Computed values

At the RPBE//rev-vdW-DF2 level, the bond-breaking step that turns adsorbed CHC into adsorbed C2 plus hydrogen adatom on Al/Ru-terminated RuAl(110) (remark: not checked against measurements) shows a surface reaction energy ΔE, each adsorbate in its own cell of 0.38 eV.
At the RPBE//rev-vdW-DF2 level, the reaction Hf(MeCp)(NH3)* → Hf(NH3)* + (MeCp)* on Hf/N-terminated HfN(100) (remark: this method puts whole depositions too far uphill) shows a surface reaction energy ΔE, each adsorbate in its own cell of 0.97 eV.
At the r2SCAN+rVV10//rev-vdW-DF2 level, SiBrI3* → SiI3* + Br* on the Si-terminated (10-11) surface of hexagonal MoSi2 (remark: not checked against measurements; the surface itself rearranges; an adsorbate has partly split) shows a surface reaction energy ΔE, each adsorbate in its own cell of -1.73 eV.
At the r2SCAN+rVV10//rev-vdW-DF2 level, CHCHCHCHCHCH* + O* -> CHCHCHCCHCH* + OH* on Rh (100) (remark: not checked against measurements) shows a surface reaction energy ΔE, each adsorbate in its own cell of -0.09 eV.
According to RPBE//rev-vdW-DF2, the dissociation of adsorbed H2O into adsorbed OH and H on Ir(211) with 1.6 preadsorbed Cp ligands per nm² (1.82 nm² cell) (remark: not checked against measurements) has a surface reaction energy ΔE, each adsorbate in its own cell of -0.65 eV.
According to HSE06-D3(BJ)//r2SCAN+rVV10, the reaction O-H* + O-TiBr3* → (O)2TiBr2* + HBr (later ligand exchange; following O-H* + TiBr4 → O-TiBr3* + HBr; the grafted Ti is bonded to one O and one OH of the surface) on amorphous SiO2 with 4.1 OH per nm² (1.45 nm² cell) (remark: not checked against measurements; one patch of a glass that a learned potential made) has a ΔE_rxn (separated products) of 0.59 eV, a reaction energy, final state = products on the surface before desorption of 0.21 eV and a desorption energy of the gaseous product of 0.38 eV.
At the RPBE//rev-vdW-DF2 level, the reaction Al(N(CH3)2)(iPr-amd)* → Al(iPr-amd)* + N(CH3)2* on Al-terminated NiAl(100) (iPr-amd: N,N'-diisopropylacetamidinate) (remark: this method puts whole depositions too far uphill) shows a surface reaction energy ΔE, each adsorbate in its own cell of -0.14 eV.
At the PBE0-D3(BJ) on r2SCAN+rVV10 geometries level, the reaction Zr-O + H2S → Zr-SH + H-O of one molecule with one Zr-O bond in amorphous ZrO2 (at one 1.96 Å bond picked for a low product, with the attacked Zr bonded to 6 O, and the leaving O to 2 Zr at an angle of 146° to the bond) (remark: the same calculation in r2SCAN+rVV10 missed its lab check on reaction energies; a learned potential made the glass; other bonds change too; the search is unsure in glasses with a metal) shows an E(product) − E(empty glass) − E(free molecule) of 0.03 eV.
According to rev-vdW-DF2//r2SCAN+rVV10, the etch step *RuF2 + *F → RuF3(g) (the Ru is an adatom, and takes F from the terrace) on Ru(10-10) with 4.4 F per nm² on its terrace (0.92 nm² cell) (remark: not checked against measurements; its electronic state is in doubt; r2SCAN+rVV10's magnetism here may be an artefact) has a ΔEr for forming the adsorbed products, before they desorb of 0.04 eV.
At the r2SCAN+rVV10//rev-vdW-DF2 level, the bond-breaking step that turns adsorbed CH3CH2NHCH3 into adsorbed CH3CHNHCH3 plus hydrogen adatom on Co/Si-terminated CoSi2(110) (remark: not checked against measurements) shows a surface reaction energy ΔE, each adsorbate in its own cell of -0.28 eV.
According to optB88-vdW//rev-vdW-DF2, the reaction Ni(iPr-dad)2* + O* → Ni(CH3CH(CH3)NCHCHNC(CH3)CH3)(iPr-dad)* + OH* on Ni(111) (iPr-dad: 1,4-diisopropyl-1,4-diazabutadiene) (remark: this method puts whole depositions too far uphill; close to its periodic image, so may depend on the cell's size) has a surface reaction energy ΔE, each adsorbate in its own cell of -0.54 eV.
According to RPBE//rev-vdW-DF2, the bond-breaking step that turns adsorbed CH4 into adsorbed CH3 plus hydrogen adatom on Si/Ti-terminated Ti5Si3(0001) (remark: not checked against measurements; the program warned about an electronic state) has a surface reaction energy ΔE, each adsorbate in its own cell of -1.42 eV.